First-principles data

* ordered AlSb0.75As0.25 (space group P-43m), F_i center, an ordered alloy: DD-RSH-CAM (remark: a lower state may be missing; spin-orbit coupling matters here, and is left out; this method missed its lab check) (−1/+1) thermodynamic transition level above the valence band edge 0.23 eV, (−1/+1) thermodynamic transition level below the conduction band edge 1.24 eV
* one H2S molecule on free-standing graphene with a six-atom hole (one ring), in its physisorption well: r2SCAN+rVV10 (remark: the molecule can also react with the sheet) maximum displacement magnitude u_max among sheet atoms 0.02 angstrom, magnetic moment from the integrated net spin density 0.00 μ_B, magnitude of the largest atomic moment opposing the main one, in its PAW sphere 0.58 μ_B, largest absolute atomic moment inside the PAW augmentation sphere 0.58 μ_B
* amorphous Ga-Zn oxide (Ga:Zn = 1:2), Zn atom (bonded to 4 O at 1.94 to 2.05 Å), defect-free, quenched sample 5: r2SCAN with semicore states (remark: such values missed their lab check; a learned potential made the glass) C_Q (e²qQ/h) of ⁶⁷Zn 29.8 MHz
* B1 magnesium oxide, F_O-N_O complex, charge +1, spin 1/2, about C2 symmetry, nucleus: O with 6 Mg at 2.09 to 2.11 Å, 3.02 Å from the atom with the most spin, mean of 2 alike: DD-PBE0 on HSE06 geometries a_iso(¹⁷O) -0.82 MHz, anisotropic ¹⁷O hyperfine coupling constant b (A∥ = a + 2b) -1.36 MHz, local spin population from Voronoi analysis 0.006 electrons
* hexagonal lanthanum oxide, Ge_La-N_O complex, charge +3, spin 1/2, on the O site with 4 La at a mean 2.39 Å, about C1 symmetry, nucleus: La with 7 O at 2.30 to 2.82 Å, 3.64 Å from the atom with the most spin: r2SCAN on HSE06 geometries local spin population from Voronoi analysis 0.004 electrons
* ZrO2 (space group Pca21), polar orthorhombic structure, axes b < c < a, in tension along [100], other stresses relaxed: DFT (r2SCAN) stored elastic energy at 1% elongation 1.0 meV per atom, stored elastic energy at 2.5% elongation 6.0 meV per atom, stored elastic energy at 3.8% elongation 12.8 meV per atom, stored elastic energy at 4.4% elongation 16.9 meV per atom, stored elastic energy at 5% elongation 21.1 meV per atom, stored elastic energy at 5.3% elongation 23.3 meV per atom
* amorphous oxide with a metal composition of In:Ga:Zn = 2:1:3, In atom (with a share of the trapped electrons; neighbours O at 2.10, 2.10 and 2.14 Å; nearest metal Zn at 2.59 Å; 3.96 Å from the defect) at interstitial H (charge -1; as a hydroxyl; nearest metals Zn at 2.6 Å, Zn at 2.6 Å, In at 2.6 Å, In at 2.8 Å and In at 2.8 Å): DFT (r2SCAN) (remark: such values missed their lab check, which had only other elements; a learned potential made the glass; it may ionize in a larger cell; metals trap two of the electrons, and in HSE06 such forms are almost never as stable as charge +1; includes a lasting rearrangement of the glass) ¹¹⁵In C_Q -265 MHz, electric field gradient asymmetry parameter 0.85
* aqueous oxidation of the Si-Sb bond of SiH2(OH)-SbH2 (a cluster model of antimony-doped silicon) by peracetic acid, 3 further explicit waters, etchant at 1 mol/L, an alternative to the lowest path found, multistep oxidation: ωB97M-V/SMD//B3LYP-D4 (remark: this method missed its lab check) ΔG‡ at 25 °C (maximum rise in G from the reactants or any prior minimum) 91.1 kJ/mol
* the reaction AlH3(N(CH3)3)* → AlH3* + N(CH3)3* on Al/Co-terminated CoAl(110) precovered with 3.3 PF3 per nm², 0.91 nm² cell: optB88-vdW//rev-vdW-DF2 (remark: the same calculation in rev-vdW-DF2 missed its lab check on clean surfaces' barriers; no saddle, and the path may rise further) peak energy of the proposed reaction pathway with respect to the adsorbed reactant 1.07 eV, highest energy on the proposed pathway, relative to the vapor-phase reactant -2.30 eV
* 1L-WSe2, one impact of a neutral 25 eV Xe atom, incident along the normal, on a line that passes 0.51 Å from Se at the top and 1.48 Å from W 1.7 Å below the top, slab at 0 K: RPBE on r2SCAN geometries (remark: not checked against measurements; one trajectory, not a mean) ΔE from the pre-impact slab and free projectile to the relaxed slab and everything that left it, at rest 6.35 eV
* Co substituting for Si at the Σ9 (221)[1-10] symmetric tilt grain boundary in fluorite CoSi2, 0.79 solute atoms per nm²: DFT (LDA) (remark: a lower, rearranged form isn't counted; the functionals differ on the solute's moment) Co solute magnetic moment 0.00 μ_B
* HF-mediated Si–O bond scission in the SiO2 model cluster Si(OH)2F-OSiH3 in water, 4 further explicit waters, etchant at 1 mol/L, associative path: ωB97M-V/SMD//B3LYP-D4 (remark: this method missed its lab check) electronic energy of the post-reactive complex measured from the reactants at infinite separation -53.6 kJ/mol